HSE06 ΔSCF on r²SCAN+rVV10 geometries run on Ta2O5 (amorphous, 4.7 surface OH per nm²), Si atom (bonded to N and 3 C) of intact adsorbed SiMe3(NMe2), coverage 0.79 per nm² (remark: its lab check passed, but had no case like this; one small patch, and a learned potential made the glass; the surface is metastable, as it has a lower form; at best metastable, as a reacted form is lower) finished: Si 2p3/2 core ionization energy (relative to the vacuum level of the surface with no adsorbate, calibrated using one experimental peak) = 105.29 eV
r²SCAN ΔSCF on r²SCAN+rVV10 geometries run on Si0.5Ge0.5(100)-(2×1):Cl with one Cl per dimer atom, surface Si atom (bonded to Si and 2 Ge, and to C of the adsorbate; 2.0 Å below the adsorbate-free surface's top heavy atom) beside reacted AlEt3 (split into C4H10AlCl (with Cl from the slab, with no bond to the surface) and C2H5 (on Si)), coverage 0.82 per nm² (remark: its lab check passed, but had no case like this; one random arrangement of the alloy; other products may be lower) finished: Si 2p3/2 core ionization energy (relative to the vacuum level of the surface with no adsorbate, calibrated using one experimental peak) = 105.33 eV, XPS chemical shift of Si 2p3/2 from the substrate component = 0.02 eV, initial-state contribution to the substrate-referenced silicon 2p3/2 binding-energy shift = -0.19 eV, core-hole screening contribution to the Si 2p3/2 BE shift relative to the substrate signal = 0.21 eV
HSE06 ΔSCF on r²SCAN+rVV10 geometries run on bare (100)-oriented silicon surface with asymmetric dimers in a primitive (2×2) pattern, surface Si atom (bonded to 3 Si, and to Mg of the adsorbate; 0.1 Å below the adsorbate-free surface's top heavy atom; one of 2 alike) beside the adsorbed product of the step MgCp2 → Mg(C5H5)* + C5H5*, coverage 0.85 per nm² (remark: its lab check passed, but had no case like this; the product may have lower forms) finished: Si 2p3/2 core ionization energy (relative to the vacuum level of the surface with no adsorbate, calibrated using one experimental peak) = 103.82 eV, XPS chemical shift of Si 2p3/2 from the substrate component = -0.47 eV
RPBE ΔSCF on r²SCAN+rVV10 geometries run on clean CoSi2(111) surface with Si–Co–Si trilayer termination, surface Si atom (bonded to 4 Co and 2 Si, and to P of the adsorbate; 1.5 Å below the adsorbate-free surface's top heavy atom) beside reacted PCl3 (split into P (on Co and Si), 2 × Cl (on Si) and Cl (on Co and Si)), coverage 0.91 per nm² (remark: its lab check passed, but had no case like this; other products may be lower) finished: Si 2p3/2 core-level binding energy relative to EF (calibrated against one experimental peak) = 99.65 eV, XPS chemical shift of Si 2p3/2 from the substrate component = 0.15 eV
HSE06 ΔSCF on r²SCAN+rVV10 geometries run on clean AlN(10-10), Si atom (in C6H16NSi; bonded to 2 H and N, and to N of the surface) of reacted SiH3(NiPr2) (split into C6H16NSi (on Al and N) and H (on Al)), coverage 1.08 per nm² (remark: its lab check passed, but had no case like this; other products may be lower) finished: Si 2p3/2 core ionization energy (relative to the vacuum level of the surface with no adsorbate, calibrated using one experimental peak) = 106.49 eV
HSE06 ΔSCF on r²SCAN+rVV10 geometries run on pristine (0001) facet of β-phase Si3N4, surface Si atom (bonded to H and 3 N; 0.2 Å below the adsorbate-free surface's top heavy atom) beside reacted AsH3 (split into AsH (on N and Si), H (on Si) and H (on N)), coverage 0.67 per nm² (remark: its lab check passed, but had no case like this; the surface is metastable, as it has a lower form; other products may be lower) finished: Si 2p3/2 core ionization energy (relative to the vacuum level of the surface with no adsorbate, calibrated using one experimental peak) = 107.02 eV, XPS chemical shift of Si 2p3/2 from the substrate component = 0.21 eV
r²SCAN ΔSCF on r²SCAN+rVV10 geometries run on F-terminated α-cristobalite SiO2(101) (4.9 F/nm²), surface Si atom (bonded to 3 O, and to C of the adsorbate; 1.4 Å below the adsorbate-free surface's top heavy atom) beside reacted CF2 (turned into CF3 (with F from the slab, on Si)), coverage 0.61 per nm² (remark: its lab check passed, but had no case like this; other products may be lower) finished: Si 2p3/2 core ionization energy (relative to the vacuum level of the surface with no adsorbate, calibrated using one experimental peak) = 109.39 eV, XPS chemical shift of Si 2p3/2 from the substrate component = -0.39 eV, initial-state contribution to the substrate-referenced silicon 2p3/2 binding-energy shift = -0.27 eV, core-hole screening contribution to the Si 2p3/2 BE shift relative to the substrate signal = -0.12 eV
PBEsol ΔSCF on r²SCAN+rVV10 geometries run on pristine (010) facet of Pnma NiSi (smallest lattice constant b), surface Si atom (bonded to 4 Ni and Si, and to C and B of the adsorbate; level with the adsorbate-free surface's top heavy atom) beside intact adsorbed BMe3, coverage 0.89 per nm² (remark: its lab check passed, but had no case like this; the thin slab distorts; the surface is metastable, as it has a lower form) finished: Si 2p3/2 core-level binding energy relative to EF (calibrated against one experimental peak) = 100.21 eV, XPS chemical shift of Si 2p3/2 from the substrate component = 0.44 eV
r²SCAN ΔSCF on r²SCAN+rVV10 geometries run on bare hexagonal La2O3(0001), Si atom (in H2ISi; bonded to 2 H and I, and to O of the surface) of reacted SiH2I2 (split into H2ISi (on La and O) and I (on La)), coverage 0.83 per nm² (remark: its lab check passed, but had no case like this; other products may be lower; a little less sure, as it converged slowly) finished: Si 2p3/2 core ionization energy (relative to the vacuum level of the surface with no adsorbate, calibrated using one experimental peak) = 106.34 eV
RPBE ΔSCF on r²SCAN+rVV10 geometries run on clean Cu(111), Si atom (bonded to 3 H and N, and to 2 Cu of the surface) of intact adsorbed (di-sec-butylamino)silane, coverage 1.14 per nm² (remark: its lab check passed, but had no case like this) finished: Si 2p3/2 core-level binding energy relative to EF (calibrated against one experimental peak) = 100.50 eV
PBEsol ΔSCF on r²SCAN+rVV10 geometries run on clean W(110), Si atom (bonded to 4 W of the surface) of reacted SiI4 (split into Si (on W) and 4 × I (on W)), coverage 0.88 per nm² (remark: its lab check passed, but had no case like this; other products may be lower) finished: Si 2p3/2 core-level binding energy relative to EF (calibrated against one experimental peak) = 98.36 eV
PBEsol ΔSCF on r²SCAN+rVV10 geometries run on hydroxylated (0001)-oriented α-Al2O3 slab with 5.1 singly coordinated and 5.1 bridging OH groups per nm², Si atom (in C3H9Si; bonded to 3 C, and to O of the surface) of reacted SiMe3Cl (split into C3H9Si (on O) and Cl (on Al)), coverage 0.73 per nm² (remark: its lab check passed, but had no case like this; other products may be lower) finished: Si 2p3/2 core ionization energy (relative to the vacuum level of the surface with no adsorbate, calibrated using one experimental peak) = 107.29 eV
PBEsol ΔSCF on r²SCAN+rVV10 geometries run on clean GaN(10-10), Si atom (in H2ISi; bonded to 2 H and I, and to N of the surface) of reacted SiH2I2 (split into H2ISi (on Ga and N) and I (on Ga)), coverage 1.01 per nm² (remark: its lab check passed, but had no case like this; other products may be lower) finished: Si 2p3/2 core ionization energy (relative to the vacuum level of the surface with no adsorbate, calibrated using one experimental peak) = 106.42 eV
PBEsol ΔSCF on r²SCAN+rVV10 geometries run on bare monoclinic-phase HfO2 (-111) substrate, Si atom (in CH3Cl2Si; bonded to C and 2 Cl, and to O of the surface) of reacted SiMeCl3 (split into CH3Cl2Si (on Hf and O) and Cl (on Hf)), coverage 0.76 per nm² (remark: its lab check passed, but had no case like this; other products may be lower) finished: Si 2p3/2 core ionization energy (relative to the vacuum level of the surface with no adsorbate, calibrated using one experimental peak) = 108.09 eV
r²SCAN ΔSCF on r²SCAN+rVV10 geometries run on clean Cu2O(111), Si atom (in C6H16NSi; bonded to 2 H and N, and to O and Cu of the surface) of reacted SiH3(NiPr2) (split into C6H16NSi (on Cu and O) and H (on Cu)), coverage 0.81 per nm² (remark: its lab check passed, but had no case like this; another termination may be more stable; the surface is metastable, as it has a lower form; includes a rearrangement of the slab; other products may be lower) finished: Si 2p3/2 core ionization energy (relative to the vacuum level of the surface with no adsorbate, calibrated using one experimental peak) = 106.76 eV
RPBE ΔSCF on r²SCAN+rVV10 geometries run on TiN(111), with a full layer of O in the places of the next N, and H on one O in three, Si atom (in SiH3; bonded to 3 H, and to O of the surface) of the adsorbed product of the step O-H* + SiH3(NiPr2) → O-SiH3* + HNiPr2, coverage 1.08 per nm² (remark: its lab check passed, but had no case like this; an idealized termination; the product may have lower forms) finished: Si 2p3/2 core-level binding energy relative to EF (calibrated against one experimental peak) = 101.61 eV